Simulation summary

At the r²SCAN+rVV10 level, La5RhBi2(101) (Pnma) shows a surface energy of 0.92 J/m2. At the r2SCAN meta-GGA level, Y5ScN6(10-1) (C2/m) shows a surface energy of 1.13 J/m2.